Within r2SCAN meta-GGA, the (001) surface of Cu3AsSeS3 (Cm) (ending in half a plane of Cu over 2 S) is found to have a work function Φ of 4.93 eV.
Within r2SCAN+rVV10, monoclinic Ag<sub>3</sub>SbTe<sub>4</sub> (100) (C2/m) (terminated by Ag<sub>2</sub>Te<sub>2</sub> over AgSbTe<sub>2</sub>) is found to have a work function Φ of 4.98 eV.
The (20-1) surface of Sn2Te5 (C2/m) (ending in Te over Te and Sn) was studied in r2SCAN+rVV10, where its work function Φ equals 4.84 eV.
Within r2SCAN meta-GGA, tetragonal CuPdOSe (110) (P4/nmm) (terminated by half a plane of Pd over CuOSe) is found to have a work function Φ of 4.80 eV.